Calculated properties

substitutional Ni on Si sites at the (111) twin boundary of MnP-type NiSi, a single antisite in a boundary cell of area 1.14 nm²
functional: RPBE
remark: not checked against measurements; the antisite atom relaxes over 1 Å off that site
E_seg,min (from a substitutional site in bulk NiSi, negative if bound): -0.89 eV